dried amorphous SiO2, with strained, exposed Si and 1.4 free OH per nm², C atom (bonded to 2 H and 2 C; C-C 1.52 to 1.53 Å) of intact adsorbed BuOH, coverage 0.69 per nm² | r2SCAN ΔSCF on r2SCAN+rVV10 geometries (remark: not checked against measurements; one small patch, and a learned potential made the glass; the surface is metastable, as it has a lower form) | core-level C 1s binding-energy shift (relative to C bonded to 2 H and 2 C in gaseous BuOH, 1.52 and 1.52 Å from its heavy neighbours): 0.38 eV | initial-state part of the C 1s shift (relative to C bonded to 2 H and 2 C in gaseous BuOH, 1.52 and 1.52 Å from its heavy neighbours): 1.24 eV | final-state (screening) part of the C 1s shift (relative to C bonded to 2 H and 2 C in gaseous BuOH, 1.52 and 1.52 Å from its heavy neighbours): -0.86 eV